According to r2SCAN, harmonic, LaPt3Be2 (space group P6/mmm) has a lowest Γ-point optical phonon frequency (r2SCAN, negative if imaginary) of 74 cm⁻¹, a largest vibrational wavenumber at the Brillouin-zone centre (r2SCAN, LO shift omitted) of 541 cm⁻¹, a DFT (r2SCAN) frequency of the lowest-lying period-doubling lattice mode (imaginary taken as negative) of 40 cm⁻¹, a softest unstable phonon frequency calculated with the r2SCAN functional (negative, or 0 if there is none) of 0 cm⁻¹, a r²SCAN maximum phonon frequency ω_max of 579 cm⁻¹ and an avg. phonon freq. (DFT, r2SCAN) of 213 cm⁻¹.
According to r2SCAN, harmonic, Pb2Sc4HfO12 (space group #1) has a lowest Γ-point optical phonon frequency (r2SCAN, negative if imaginary) of 95 cm⁻¹, a largest vibrational wavenumber at the Brillouin-zone centre (r2SCAN, LO shift omitted) of 685 cm⁻¹, a DFT (r2SCAN) frequency of the lowest-lying period-doubling lattice mode (imaginary taken as negative) of 50 cm⁻¹, a softest unstable phonon frequency calculated with the r2SCAN functional (negative, or 0 if there is none) of 0 cm⁻¹, a r²SCAN maximum phonon frequency ω_max of 709 cm⁻¹ and an avg. phonon freq. (DFT, r2SCAN) of 343 cm⁻¹.